Calculated properties

Within DFT (r2SCAN), cubic spinel Zn$_2$GeO$_4$ (Fd$\bar{3}$m) is found to have a crystal density of 6.15 g/cm3, an energy above the convex hull of competing phases of 44 meV/atom and an E$_{coh}$ per atom of 4.31 eV/atom. In experiments on Zn2GeO4 (hexagonal, R-3), the density is 4.82 g/cm³. CsNaCaI3Br (Cmc21) was studied in DFT (r2SCAN), where its crystal density equals 3.79 g/cm3, its energy above the convex hull of competing phases equals 55 meV/atom and its E$_{coh}$ per atom equals 3.07 eV/atom. orthorhombic InGa$_{10}$N$_{11}$ (indium gallium nitride) (Imm2) was studied in DFT (r2SCAN), where its crystal density equals 6.23 g/cm3, its energy above the convex hull of competing phases equals 24 meV/atom and its E$_{coh}$ per atom equals 4.37 eV/atom. V2WO6 (P-31m) was studied in r²SCAN+U, where its crystal density equals 6.85 g/cm3. In the lab, V2WO6 (P42/mnm) shows a density of 6560 kg/m³.